Computed values

Calculations on Li₃NbO₄(010) surface (No. 31) (11.2 Å thick film) with DFT-PBEsol yield an electron affinity χ of 1.24 eV.

With hybrid DFT (HSE06), we obtain for the (010) surface of EuI2 (Pbca) (14.8 Å film) an electron affinity χ of 2.88 eV.

With HISS, we obtain for CsScMnBr₆(112̄0) surface (No. 149) (10.2 Å thick film) an electron affinity χ of 2.89 eV.

With DFT-PBEsol, we obtain for Li₂CaI₄(110) surface (No. 12) (13.0 Å thick film) an electron affinity χ of 2.74 eV.

Calculations on the (10-10) surface of CdHgS2 (R-3m) (7.1 Å film) with r²SCAN+D3(BJ) yield an electron affinity χ of 4.62 eV.

With DFT (LDA), we obtain for the (100) surface of In2AlN3 (I-4m2) (8.4 Å film) an electron affinity χ of 4.92 eV.

Calculations on BeCd₂O₃(110) surface (No. 36) (15.0 Å thick film) with hybrid DFT (HSE06) yield an electron affinity χ of 4.38 eV.

With DFT (r2SCAN), we obtain for SrY₂F₈(001) surface (No. 5) (5.1 Å thick film) an electron affinity χ of 1.11 eV.